Simulation summary

| compound | symmetry | method | electronic contribution to the dielectric constant from r2SCAN |
|---|---|---|---|
| SrLu₂Se₄ | #62 | r2SCAN | 6.32 |
| Ta₃O₇I | #63 | r2SCAN | 5.37 |
| AgScInO₃(OH) | #11 | r2SCAN | 4.40 |
| CdZnPBr | #24 | r2SCAN | 5.83 |
| CaB₂O₂(OH)₄ (calcium metaborate dihydrate) | #15 | r2SCAN | 2.62 |
| LaY₅W₄Sb₂O₂₄ | #3 | r2SCAN | 5.09 |
| Zn₁₆PbSn₇Si₈P₃₂ | #81 | r2SCAN | 10.16 |
| Cd3(BO3)2 | Pnnm | r2SCAN | 3.51 |